Calculated properties

crystal & symmetry & case & functional & remark & pairing energy (energy cost of separating the pair) for Fermi energy at the conduction band edge [eV] \\
\hline
monoclinic HfO2 & P21/c & C on O's site next to Si on Hf's site & hybrid DFT (HSE06) & some electrons of Si_Hf(-2) may be the host's own & -0.35 \\